At the DFT-r2SCAN level, a (001) slab of Hf1 Sb1 Ti2 (thickness ≈ 8 Å, indices referred to the ordered cell, Nb substituted for the outermost Ti) shows a vacuum work function of 4.23 eV.

According to DFT-r2SCAN, cubic Cu4 Hf1 Mg1 [F-43m, no. 216] has a mean density of states in a window of roughly ±0.4 eV centred on E<sub>F</sub> of 0.379 states/eV per atom.

According to DFT-PBEsol, monoclinic F3 In2 [C2/m, no. 12] (remark: without LO-TO splitting) has an ω<sub>max</sub>(Γ) of 376 cm-1.

According to SevenNet-0 (machine-learned potential), tetragonal Mo1 Nb6 Ru1 [I4/mmm, no. 139] has an enthalpy of formation of -0.16 eV atom⁻¹.

At the PBEsol+DMFT level, a substitutional Ti impurity at the Ta site (site 1 of 4) in hexagonal C1 N1 Ta2 [P-6m2, no. 187] (12.5% Ti doping) shows a largest long-lived d-shell local moment in the paramagnetic state of 0.294 Bohr magnetons and a maximum short-time (τ = 0) d-shell moment of 1.472 Bohr magnetons.

At the DFT-r2SCAN level, tetragonal Ge1 Hf1 Te1(100) surface [P4/nmm, no. 129] (9.6 Å thin film) (remark: doubtful: it includes the strain energy of another functional's geometry) shows a surface energy γ of 1.22 J m⁻².

According to DFT (LDA), tetragonal Ga1 Mn1 V1 [I4mm, no. 107] has a mean density of states in a window of roughly ±0.4 eV centred on E<sub>F</sub> of 0.849 states/eV per atom.

According to DFT-HSE06, the (100) surface of AgPb2ClBr4 [C2/m] (11.9 Å film) has a computed energy gap of 3.04 eV.

According to r²SCAN+D3(BJ)-ATM, a neutral Pt-on-Mo antisite defect in tetragonal Mo2 Pt1 Ti3 [P4/mmm, no. 123] (24-atom supercell) has a mean density of states in a window of roughly ±0.4 eV centred on E<sub>F</sub> of 0.775 states/eV per atom.

According to DFT-PBEsol, orthorhombic O3 Sr1 [Aea2, no. 41] has a volume of 14.1 Å³ per atom.

At the DFT-HSE06 level, monoclinic Al2 Co2 Ni3(100) surface [C2/m, no. 12] (11.2 Å thin film) (remark: doubtful: the cells may be in different spin or electronic states, so their differences needn't come from the stated change) shows a magnetization M of 0.71 μ_B/atom.

According to DFT-HSE06, a (10-10) slab of Ag2 La1 Li1 P2 (thickness ≈ 15 Å, indices referred to the ordered cell, Au substituted for the outermost Ag) has a computed minimum direct band gap of 0.784 eV.

According to DFT (LDA), FeIr4 [C2/m] has a mean density of states in a window of roughly ±0.4 eV centred on E<sub>F</sub> of 1.008 states/eV per atom and a highest spin moment of any atom of 2.393 Bohr magnetons.

According to GAM, monoclinic Ni3 Si4 [C2/m, no. 12] has a mean density of states in a window of roughly ±0.4 eV centred on E<sub>F</sub> of 0.293 states/eV per atom.

At the PBEsol+DMFT level, orthorhombic Sb1 Sc1 V1 [Pnma, no. 62] shows a largest long-lived d-shell local moment in the paramagnetic state of 0.502 Bohr magnetons, a maximum short-time (τ = 0) d-shell moment of 2.022 Bohr magnetons and a quasiparticle mass enhancement factor m*/m<sub>b</sub> of 1.368.

According to DFT-HSE06, orthorhombic C1 Ge1 Si1 Sn1(100) surface [Pmm2, no. 25] (5.4 Å thin film) (remark: doubtful: it includes the strain energy of another functional's geometry) has a surface energy γ of 0.93 J m⁻².

According to LAK, a neutral Ba-on-Li antisite defect in tetragonal Ba2 H6 Li1 Na1 [P4/mmm, no. 123] (40-atom supercell) has a cell spin magnetic moment of 1 Bohr magnetons and a highest spin moment of any atom of 0.093 Bohr magnetons.

At the DFT-r2SCAN level, a substitutional Li impurity at the W site in orthorhombic Ba2 O5 W1 [Pnma, no. 62] (sublattice concentration 1/4) shows an average bond length at the dopant site (6 nearest neighbors) of 2.066 Å and a relative change in mean atomic volume of -0.081 %.

At the r²SCAN+rVV10 level, Nb2WMoSe8 [P1] shows a cell parameter a of 3.389 Å, a b of 5.866 Å and a c lattice constant of 13.36 Å.

At the AK13 level, tetragonal Bi1 In2 P1 [I-42d, no. 122] shows a computed energy separation between the highest filled and lowest empty states of 0.000 eV.

At the rSCAN level, a neutral Cl interstitial in CsMnBiCl6 [P312] (27-atom cell, from the pure elements) (remark: doubtful: it includes the strain energy of another functional's geometry) shows a defect formation enthalpy ΔH<sub>f</sub> of -0.01 eV.

According to DFT-HSE06, a substitutional Al impurity at the Zn site (site 1 of 2) in rhombohedral Hg1 S3 Zn2 [R3m, no. 160] (sublattice concentration 1/8) has a computed maximum gap around the Fermi energy of 1.419 eV and a computed energy separation between the highest filled and lowest empty states of 0.000 eV.

At the HISS level, a neutral Nb vacancy defect in rhombohedral Au1 C1 Nb2 [R-3m, no. 166] (28-atom supercell) shows a mean density of states in a window of roughly ±0.4 eV centred on E<sub>F</sub> of 0.342 states/eV per atom.

According to DFT-PBEsol, tetragonal Ir1 Rh3(100) surface [I4/mmm, no. 139] (7.6 Å thin film) has a surface energy γ of 3.03 J m⁻².

According to SCAN, orthorhombic Al1 B5 V4 [Amm2, no. 38] (remark: doubtful: it includes the strain energy of another functional's geometry) has an enthalpy of formation of -0.61 eV atom⁻¹.

According to DFT-r2SCAN, a substitutional Re impurity at the Mn site in cubic Hf1 Mn4 Sc1 [F-43m, no. 216] (sublattice concentration 1/16) (remark: doubtful) has a mean density of states in a window of roughly ±0.4 eV centred on E<sub>F</sub> of 0.736 states/eV per atom, an electron spin polarization in an energy window around E<sub>F</sub> of 0.26 %, a cell spin magnetic moment of 13.01 Bohr magnetons and a highest spin moment of any atom of 2.280 Bohr magnetons.

At the DFT-r2SCAN level, the (010) surface of UTi2O6 [C2/m] (7.5 Å film) shows a magnetization M of 0.22 μ_B/atom.

According to TM, a neutral Ga vacancy (site 2 of 3) in Ga3Al3N5P [Pm] (24-atom cell, from the pure elements) (remark: doubtful: it includes the strain energy of another functional's geometry) has a defect formation enthalpy ΔH<sub>f</sub> of 2.12 eV.

At the v2-sregTM level, a substitutional Sr impurity at the W site in cubic Al12 W1 [Im-3, no. 204] (sublattice concentration 1/4) shows a mean density of states in a window of roughly ±0.4 eV centred on E<sub>F</sub> of 0.373 states/eV per atom.

At the DFT-r2SCAN level, a neutral P-on-Sn antisite (3-fold site) in Sn3P4 [R-3m] (28-atom cell) shows a mean density of states in a window of roughly ±0.4 eV centred on E<sub>F</sub> of 0.243 states/eV per atom.

According to DFT-PBEsol, triclinic Ge1 Sc2 Te4(001) surface [P-1, no. 2] (12.8 Å thin film) has an IP of 4.79 eV.

According to DFT-PBEsol, CoAl2TeO8 [Cmmm] has an incompressibility of 216 GPa.